DD-PBE0 on HSE06 geometries predicts that the complex formed by Mg substituting for Hf and the O vacancy in ferroelectric orthorhombic HfO<sub>2</sub> (charge -1, spin 1/2, on the O site with 3 Hf at a mean 2.10 Å, about C1 symmetry, nucleus: Hf with 7 O at 2.04 to 2.27 Å, 3.52 Å from the atom with the most spin) (remark: the electron may be partly the host's own) has a net spin on the atom (in its Voronoi cell) of 0.007 electrons. HSE gives the complex formed by B substituting for Si and Mg substituting for Si in 4H-SiC (4H polytype, charge -1, spin 1, on the quasi-cubic site of Si and the quasi-cubic site of Si, about C1 symmetry, nucleus: B with 4 C at 1.67 to 1.78 Å, part of the defect, 1.67 Å from the atom with the most spin) (remark: the ground state is unsure) a net spin on the atom (in its Voronoi cell) of -0.002 electrons, a net s spin on the atom (in its PAW sphere) of -0.004 electrons and a net p spin on the atom (in its PAW sphere) of -0.005 electrons.